Calculated properties

Na3SbO3 (I-43m) | r2SCAN | E_ST (hole): 0.41 eV | depth of the in-gap state of the self-trapped hole: 1.08 eV
CrW₂O₉ (P1̄) | r2SCAN+rVV10 | bulk modulus B_0: 44 GPa
PtZn₃ (Cm) | r2SCAN | E_f: -0.43 eV atom⁻¹
MgCr3N4 (Cmmm), (100) surface, slab: large | RPBE | adsorption energy of atomic hydrogen at the GGA-RPBE level: -0.39 eV | adsorption energy of atomic chlorine at the GGA-RPBE level: -1.16 eV | RPBE adsorption energy difference E_ads(H) − E_ads(Cl): 0.77 eV
AgBi₁₁In₂₀O₄₈ (C2) | r2SCANh (remark: the magnetic order is undecided) | maximum local moment m_max: 0.22 Bohr magnetons | volume magnetization μ_0M: 0.02 T | energy gain of the FM state over the most stable alternative spin configuration: 0.0 meV per magnetic atom
Sc₆In₅S₁₁ (P3̄m1) | r2SCAN+rVV10 | modulus of rigidity: 29 GPa | tensile modulus: 74 GPa
LaRhSe₃ (Pnma) | DD-RSH-CAM with spin-orbit coupling | computed E_g^dir − E_g (DD-RSH-CAM): 0.00 eV
Zn₂₈PdO₃₀ (P31m) | r2SCAN | magnetic moment per atom: 0.00 Bohr magnetons per atom
CsAg₇Cd₈ (P3̄1m) | r2SCAN+rVV10 | magnetic moment per atom: 0.00 Bohr magnetons per atom
Zr₄Ni₂In₅ (P2/m), (100) slab, without spin polarization | r2SCAN | surface energy per unit area: 1.17 J/m^2
CsRbPdGe₂ (P1̄) | PBEsol | magnetic moment per atom: 0.00 Bohr magnetons per atom
BaY2Hf4Te12 (C2/m) | r2SCAN | E_f: -1.28 eV atom⁻¹